Calculated properties

With HSE06, we obtain for CsK2ReO4 (I-4) a theoretical band gap of 3.36 eV.
Calculations on SrTiV2O8 (P-3m1) with HSE06 yield a theoretical band gap of 3.76 eV.
With HSE06, we obtain for Rb3Pm2AcTe6 (C2/m) (remark: 4f levels left out) a theoretical band gap of 2.13 eV.
With HSE06, we obtain for MgSn3Br2Cl6 (C2/m) a theoretical band gap of 2.80 eV.
With HSE06, we obtain for Ta2Ru3Ge (P4/mmm) a theoretical band gap of 0.00 eV.
With r2SCAN+rVV10, we obtain for C8H20Cl2CoN4O4 (P-1) a theoretical band gap of 1.70 eV.
Calculations on AgUBr6 (C2) with r2SCAN+rVV10 yield a theoretical band gap of 1.39 eV.
With HSE06, we obtain for BaSc2Se4 (Cmcm) a theoretical band gap of 1.34 eV.
Calculations on La3PdO6 (R-3) with HSE06 yield a theoretical band gap of 2.71 eV.
With HSE06, we obtain for K6HgS4 (P6_3mc) a theoretical band gap of 2.66 eV.
With HSE06, we obtain for C18H16O6 (P-1) a theoretical band gap of 2.12 eV.
Calculations on Hg2PdF6 (P4_2/mnm) with r2SCAN yield a theoretical band gap of 0.77 eV.